* TiAs in Fm-3m: SCAN (remark: doubtful: it includes the strain energy of another functional's geometry) formation energy -0.9 eV per atom [expt.: TiAs (P63/mmc): formation enthalpy = -35.8 kcal/mol (298 K)]
* Pt<sub>8</sub>GeSi<sub>7</sub> in Pm: DFT (PBEsol) volume 15 Å³ per atom